optB88-vdW//rev-vdW-DF2 run on RuO(EtCp) adsorbed on Ru(10-15) precovered with 11.8 O per nm², A = 1.35 nm² (remark: the same calculation in rev-vdW-DF2 missed its lab check on clean surfaces; the layer rearranges into a higher form than its reference, and a lower one may exist; the search may have missed a lower arrangement of the layer) finished: ΔE_form (ref. Ru(s), CH4(g), H2O(g), H2(g)) = 7.04 eV